{"formula": "gas-phase dissociation Ga(CH2Ph)Cl2⁻ → Ga(CH2Ph)Cl⁻ + Cl", "xc": "ωB97M-V//ωB97X-D3(BJ)", "remark": "not checked against measurements", "dissociation energy at 0 K [eV]": 3.44}
{"formula": "the gas-phase dissociation SnMe(vinyl)⁺ → Sn(vinyl) + CH3⁺", "xc": "ωB97M-V//ωB97X-D3(BJ)", "remark": "not checked against measurements", "dissociation energy at 0 K [eV]": 4.44}
{"formula": "gas-phase dissociation CuCl(C2Me2)⁻ → Cu(C2Me2)⁻ (as loosely held pieces) + Cl", "case": "C2Me2: 2-butyne", "xc": "ωB97M-V//ωB97X-D3(BJ)", "remark": "not checked against measurements", "dissociation energy at 0 K [eV]": 4.69}
{"formula": "the gas-phase dissociation InMe2(NMe2)⁻ → InMe(NMe2)⁻ + CH3", "xc": "ωB97M-V//ωB97X-D3(BJ)", "remark": "not checked against measurements", "dissociation energy at 0 K [eV]": 1.46}
{"formula": "gas-phase dissociation MoCpMe⁺ → MoMe + Cp⁺", "xc": "ωB97M-V//ωB97X-D3(BJ)", "remark": "not checked against measurements", "dissociation energy at 0 K [eV]": 5.49}
{"formula": "cleavage of an isolated W(NH2)⁻ ion into W⁻ and neutral NH2", "xc": "ωB97M-V//ωB97X-D3(BJ)", "remark": "not checked against measurements", "dissociation energy at 0 K [eV]": 3.43}
{"formula": "dissociation of SiH2(OH)⁺ into SiH2 and OH⁺ in the gas phase", "xc": "ωB97M-V//ωB97X-D3(BJ)", "remark": "not checked against measurements", "dissociation energy at 0 K [eV]": 9.92}
{"formula": "gas-phase dissociation NiH(acac)⁺ → NiH⁺ + acac", "case": "acac: acetylacetonato", "xc": "ωB97M-V//ωB97X-D3(BJ)", "remark": "not checked against measurements", "dissociation energy at 0 K [eV]": 3.66}
{"formula": "the gas-phase dissociation SiO(OH)2⁺ → Si(OH)2⁺ + O", "xc": "ωB97M-V//ωB97X-D3(BJ)", "remark": "not checked against measurements", "dissociation energy at 0 K [eV]": 4.39}
{"formula": "gas-phase dissociation Mo(EtCp)2⁺ → Mo(EtCp)⁺ (rearranged) + EtCp", "xc": "ωB97M-V//ωB97X-D3(BJ)", "remark": "not checked against measurements", "dissociation energy at 0 K [eV]": 5.39}
{"formula": "gas-phase dissociation (CF3)2CHOH⁻ (rearranged) → CF3CH(CF2)OH⁻ + F", "case": "parent molecule: hexafluoroisopropanol", "xc": "ωB97M-V//ωB97X-D3(BJ)", "remark": "not checked against measurements", "dissociation energy at 0 K [eV]": 3.77}
{"formula": "gas-phase dissociation SiMeBr3⁺ → SiBr3 + CH3⁺", "xc": "ωB97M-V//ωB97X-D3(BJ)", "remark": "not checked against measurements", "dissociation energy at 0 K [eV]": 3.61}